Relaxed structures from a DFT study of the gas-phase abstraction Al(CH3CH(CH3)O)(CH3)2 + CF3 → Al(CH3CH(CH2)O)(CH3)2 + CHF3

They can include metastable forms and fragments. Learned potentials proposed many of the starting structures.

The products' complex (1 Al, 6 C, 3 F, 13 H and 1 O atoms, doublet), relaxed in ωB97X-D3(BJ):
24
pbc="F F F"
Al 1.14 0.731 0.101
C 2.283 1.367 -1.338
H 1.89 1.085 -2.329
H 2.395 2.464 -1.321
H 3.297 0.938 -1.262
C 1.139 1.405 1.93
H 0.226 1.13 2.484
H 1.996 1.005 2.501
H 1.228 2.504 1.956
C -1.776 -1.015 0.939
H -1.903 0.058 1.118
H -1.292 0.235 -1.622
H -2.613 -1.677 1.179
C -0.411 -1.566 0.671
H 0.134 -1.597 1.644
C -0.457 -2.991 0.123
H 0.564 -3.368 -0.036
H -0.978 -3.665 0.821
H -0.986 -3.007 -0.843
O 0.312 -0.743 -0.231
F -0.736 1.925 -0.671
C -1.501 1.315 -1.642
F -1.176 1.873 -2.807
F -2.774 1.593 -1.363

The reactants' complex (1 Al, 6 C, 3 F, 13 H and 1 O atoms, doublet), relaxed in ωB97X-D3(BJ):
24
pbc="F F F"
Al 1.004 0.257 -0.794
C 1.986 1.854 -1.337
H 1.74 2.165 -2.366
H 1.8 2.704 -0.662
H 3.072 1.654 -1.316
C 0.657 -1.227 -2.019
H -0.361 -1.638 -1.92
H 0.798 -0.918 -3.069
H 1.354 -2.062 -1.829
C -1.037 0.122 2.576
H -0.618 1.053 2.988
H -1.859 0.387 1.891
H -1.454 -0.473 3.404
C 0.043 -0.657 1.831
H 0.835 -0.927 2.557
C -0.504 -1.947 1.224
H -1.31 -1.724 0.505
H 0.286 -2.502 0.695
H -0.916 -2.603 2.008
O 0.631 0.179 0.86
F -2.246 0.601 -0.922
C -1.284 1.445 -1.247
F -1.323 2.537 -0.516
F -1.297 1.718 -2.54
